Computed values

We ran DFT-PBEsol on rhombohedral ordered GaAs₀.₈Sb₀.₂ in R3m (-1.2% uniaxial strain along [0001]) and found that its volume is 23.7 Å³ per atom.